Simulation summary

According to rev-vdW-DF2//r2SCAN+rVV10, MoO2Cl2 adsorbed on a full inhibitor layer of bis(dimethylamino)dimethylsilane (bound by SiMe2(NMe2)2 + H* → SiC4H12N* + C2H7N; 2.1 per nm²) on amorphous SiO2 surface with an OH density of 4.1 nm⁻² (1.45 nm² cell) (remark: not checked against measurements; one patch of a glass that a learned potential made; the slab has a lower form) has a molecular adsorption energy (negative if bound) of -0.75 eV.